According to r²SCAN+rVV10, La₆BiAs₂Se₃ [C2/m] has an EF-referenced center of mass of the occupied Se 4p partial DOS of -4.27 eV.
According to r²SCAN+rVV10, the Ca-Sc-Hf-Bi compound Ca₂ScHfBi₄ [P2/m] has an EF-referenced center of mass of the occupied Bi 6p partial DOS of -1.85 eV.
According to r²SCAN+rVV10, Ge₂AsS₂ [C2/m] has an EF-referenced center of mass of the occupied As 4p partial DOS of -4.03 eV, an occupation n_3p per S atom of 4.4 and an EF-referenced center of mass of the occupied S 3p partial DOS of -3.68 eV.
At the r²SCAN+rVV10 level, GeI₃Br₄ [Amm2] shows an EF-referenced center of mass of the occupied Br 4p partial DOS of -3.34 eV.
At the r²SCAN level, the lanthanum nickel phosphide La₂Ni₃P₄ [P-4m2] shows an EF-referenced center of mass of the occupied P 3p partial DOS of -4.10 eV.
At the r²SCAN+rVV10 level, BiSbTe [Pnma] shows an EF-referenced center of mass of the occupied Sb 5p partial DOS of -2.75 eV, an occupation n_5s per Te atom of 1.9, an EF-referenced center of mass of the occupied Te 5s partial DOS of -11.11 eV, an occupation n_5p per Te atom of 4.3 and an EF-referenced center of mass of the occupied Te 5p partial DOS of -2.63 eV.
At the r²SCAN level, Sc₄SnC₂As [P-6m2] shows an EF-referenced center of mass of the occupied C 2p partial DOS of -1.99 eV, an occupation n_4s per As atom of 1.7, an EF-referenced center of mass of the occupied As 4s partial DOS of -10.70 eV, an occupation n_4p per As atom of 3.8 and an EF-referenced center of mass of the occupied As 4p partial DOS of -2.71 eV.
According to r²SCAN, the gadolinium nickel arsenide GdNi₄As₂ [P4₂/mnm] has an EF-referenced center of mass of the occupied As 4s partial DOS of -12.37 eV, an occupation n_4p per As atom of 3.8 and an EF-referenced center of mass of the occupied As 4p partial DOS of -4.66 eV.